DFT results

At the r²SCAN+rVV10 level, a freestanding Hf0.5Zr0.5O2 membrane with (101) faces and 6 cation layers, derived from the tetragonal P42/nmc polymorph (hkl relative to a 3.6 Å × 3.6 Å × 5.2 Å cell, alternating Hf and Zr cation planes, each surface covered with 2 H2O per 45 Å² cell) (remark: not checked against measurements) shows a surface stress component parallel to the 7.16 Å lattice vector (positive = tensile) of 2.68 N/m, an in-plane surface stress normal to the 7.16 Å lattice vector (positive = tensile) of 3.44 N/m and a magnitude of the surface shear stress along the 7.16 Å cell edge of 0.27 N/m.